Simulation summary

Task: estimate the r²SCAN result for Al substituting for Co at the coincidence interface of Si-terminated CoSi2(111) with bcc Ta(110) (one solute atom per 1.22 nm², matched at 5:8 surface cells, rotated by 24.7°, Ta strained by 0.5% and -1.5%) (remark: not checked against measurements; an idealized interface, with no sites tried inside the Ta; the conductor would break within itself first).
Answer: surface segregation energy (bulk CoSi<sub>2</sub> substitutional site → Ta fracture face, negative if segregation is favored) -1.00 eV